AlLaCu (P4/nmm) was studied in GGA-PBEsol, where its resistivity times mean free path, ρλ (in the basal plane) equals 10.65 10⁻¹⁶ Ω m², its resistivity times mean free path, ρλ (along c) equals 25.82 10⁻¹⁶ Ω m² and its Poisson's ratio (Hill average) equals 0.356.
ScHfZnCd (P4mm) (on the lattice of ScHfZnIn) was studied in GGA-PBEsol, where its resistivity times mean free path, ρλ (in the basal plane) equals 14.98 10⁻¹⁶ Ω m² and its resistivity times mean free path, ρλ (along c) equals 15.71 10⁻¹⁶ Ω m².
Within r2SCAN+SOC, TiV2 (I4/mmm) is found to have a resistivity times mean free path, ρλ (in the basal plane) of 5.498 10⁻¹⁶ Ω m² and a resistivity times mean free path, ρλ (along c) of 9.765 10⁻¹⁶ Ω m².
Pt2Ga2Al (P-3m1) was studied in GGA-PBEsol, where its resistivity times mean free path, ρλ (in the basal plane) equals 14.39 10⁻¹⁶ Ω m², its resistivity times mean free path, ρλ (along c) equals 22.50 10⁻¹⁶ Ω m², its Poisson's ratio (Hill average) equals 0.342, its longitudinal speed of sound in a polycrystal equals 4.479 km/s, its transverse speed of sound in a polycrystal equals 2.193 km/s and its elastic Debye temperature equals 290.6 K.
Ca2AuZn3 (R-3m) was studied in GGA-PBEsol, where its resistivity times mean free path, ρλ (in the basal plane) equals 10.23 10⁻¹⁶ Ω m², its resistivity times mean free path, ρλ (along c) equals 11.91 10⁻¹⁶ Ω m², its Poisson's ratio (Hill average) equals 0.292, its longitudinal speed of sound in a polycrystal equals 3.982 km/s, its transverse speed of sound in a polycrystal equals 2.158 km/s and its elastic Debye temperature equals 267.5 K.
ZnTi5 (P-6m2) was studied in GGA-PBEsol, where its resistivity times mean free path, ρλ (in the basal plane) equals 11.77 10⁻¹⁶ Ω m², its Poisson's ratio (Hill average) equals 0.416, its longitudinal speed of sound in a polycrystal equals 5.186 km/s, its transverse speed of sound in a polycrystal equals 1.971 km/s and its elastic Debye temperature equals 262.1 K.
Ta3Si (I4/mmm) (on the lattice of Zr3Si) was studied in r2SCAN meta-GGA, where its resistivity times mean free path, ρλ (in the basal plane) equals 10.16 10⁻¹⁶ Ω m² and its resistivity times mean free path, ρλ (along c) equals 12.40 10⁻¹⁶ Ω m².
ZrZn2Sb (I-4m2) was studied in r2SCAN meta-GGA, where its resistivity times mean free path, ρλ (in the basal plane) equals 15.47 10⁻¹⁶ Ω m² and its resistivity times mean free path, ρλ (along c) equals 24.32 10⁻¹⁶ Ω m².
TaNi2Si2 (I4/mmm) was studied in GGA-PBEsol, where its resistivity times mean free path, ρλ (in the basal plane) equals 14.60 10⁻¹⁶ Ω m², its resistivity times mean free path, ρλ (along c) equals 11.10 10⁻¹⁶ Ω m², its Poisson's ratio (Hill average) equals 0.330, its longitudinal speed of sound in a polycrystal equals 5.938 km/s, its transverse speed of sound in a polycrystal equals 2.994 km/s and its elastic Debye temperature equals 429.7 K.
Within r2SCAN meta-GGA, MoPtAl2 (P4/mmm) is found to have a resistivity times mean free path, ρλ (in the basal plane) of 11.19 10⁻¹⁶ Ω m² and a resistivity times mean free path, ρλ (along c) of 23.43 10⁻¹⁶ Ω m².
Within GGA-PBEsol, TaTi2InB (P4/mmm) is found to have a resistivity times mean free path, ρλ (in the basal plane) of 16.77 10⁻¹⁶ Ω m², a resistivity times mean free path, ρλ (along c) of 14.55 10⁻¹⁶ Ω m², a Poisson's ratio (Hill average) of 0.259, a longitudinal speed of sound in a polycrystal of 5.693 km/s, a transverse speed of sound in a polycrystal of 3.249 km/s and an elastic Debye temperature of 426.9 K.
Within r2SCAN meta-GGA, SrPdAg (P-6m2) is found to have a resistivity times mean free path, ρλ (in the basal plane) of 14.02 10⁻¹⁶ Ω m² and a resistivity times mean free path, ρλ (along c) of 36.99 10⁻¹⁶ Ω m².
LaYPS (R3m) was studied in r2SCAN meta-GGA, where its resistivity times mean free path, ρλ (in the basal plane) equals 18.08 10⁻¹⁶ Ω m² and its resistivity times mean free path, ρλ (along c) equals 17.29 10⁻¹⁶ Ω m².
Within r2SCAN meta-GGA, RuPt3 (I4/mmm) is found to have a resistivity times mean free path, ρλ (in the basal plane) of 5.056 10⁻¹⁶ Ω m² and a resistivity times mean free path, ρλ (along c) of 9.269 10⁻¹⁶ Ω m².
YAu2Al3 (P6/mmm) was studied in GGA-PBEsol, where its resistivity times mean free path, ρλ (in the basal plane) equals 13.91 10⁻¹⁶ Ω m², its resistivity times mean free path, ρλ (along c) equals 18.12 10⁻¹⁶ Ω m², its Poisson's ratio (Hill average) equals 0.290, its longitudinal speed of sound in a polycrystal equals 4.700 km/s, its transverse speed of sound in a polycrystal equals 2.554 km/s and its elastic Debye temperature equals 321.9 K.
Within GGA-PBEsol, ZrInZn2 (P4/mmm) is found to have a resistivity times mean free path, ρλ (in the basal plane) of 18.07 10⁻¹⁶ Ω m², a resistivity times mean free path, ρλ (along c) of 13.74 10⁻¹⁶ Ω m², a Poisson's ratio (Hill average) of 0.243, a longitudinal speed of sound in a polycrystal of 4.916 km/s, a transverse speed of sound in a polycrystal of 2.865 km/s and an elastic Debye temperature of 363.2 K.
Within r2SCAN meta-GGA, LiGaTe2 (R-3m) is found to have a resistivity times mean free path, ρλ (in the basal plane) of 31.89 10⁻¹⁶ Ω m² and a resistivity times mean free path, ρλ (along c) of 97.34 10⁻¹⁶ Ω m².
RuPt (P4/nmm) was studied in r2SCAN meta-GGA, where its resistivity times mean free path, ρλ (in the basal plane) equals 4.574 10⁻¹⁶ Ω m² and its resistivity times mean free path, ρλ (along c) equals 9.696 10⁻¹⁶ Ω m².
Within GGA-PBEsol, Nb3Ag2 (I4/mmm) is found to have a resistivity times mean free path, ρλ (in the basal plane) of 9.762 10⁻¹⁶ Ω m², a resistivity times mean free path, ρλ (along c) of 13.48 10⁻¹⁶ Ω m², a Poisson's ratio (Hill average) of 0.329, a longitudinal speed of sound in a polycrystal of 5.099 km/s, a transverse speed of sound in a polycrystal of 2.575 km/s and an elastic Debye temperature of 333.0 K.
Within r2SCAN meta-GGA, LaYPd2 (P4/mmm) is found to have a resistivity times mean free path, ρλ (in the basal plane) of 9.602 10⁻¹⁶ Ω m² and a resistivity times mean free path, ρλ (along c) of 11.48 10⁻¹⁶ Ω m².
Within r2SCAN meta-GGA, BaAsSi (P-6m2) is found to have a resistivity times mean free path, ρλ (in the basal plane) of 13.36 10⁻¹⁶ Ω m² and a resistivity times mean free path, ρλ (along c) of 38.73 10⁻¹⁶ Ω m².
MoTaNb2C2 (P3m1) was studied in GGA-PBEsol, where its resistivity times mean free path, ρλ (in the basal plane) equals 16.01 10⁻¹⁶ Ω m², its resistivity times mean free path, ρλ (along c) equals 14.99 10⁻¹⁶ Ω m², its Poisson's ratio (Hill average) equals 0.287, its longitudinal speed of sound in a polycrystal equals 6.480 km/s, its transverse speed of sound in a polycrystal equals 3.541 km/s and its elastic Debye temperature equals 495.4 K.
RhAg (P-3m1) was studied in GGA-PBEsol, where its resistivity times mean free path, ρλ (in the basal plane) equals 6.931 10⁻¹⁶ Ω m² and its resistivity times mean free path, ρλ (along c) equals 12.03 10⁻¹⁶ Ω m².
BaNbNiAs2 (I-4m2) was studied in GGA-PBEsol, where its resistivity times mean free path, ρλ (in the basal plane) equals 18.78 10⁻¹⁶ Ω m², its resistivity times mean free path, ρλ (along c) equals 26.28 10⁻¹⁶ Ω m², its Poisson's ratio (Hill average) equals 0.310, its longitudinal speed of sound in a polycrystal equals 4.160 km/s, its transverse speed of sound in a polycrystal equals 2.184 km/s and its elastic Debye temperature equals 262.1 K.